Computed values

| Compound | Symmetry | System | Method | Minimum optical phonon frequency ω_min at the Γ point (imaginary modes negative) [1/cm] |
|---|---|---|---|---|
| CuPt-ordered InGaP2 | R3m | -1% biaxial strain in the (0001) plane | DFT (LDA) | 62.27 |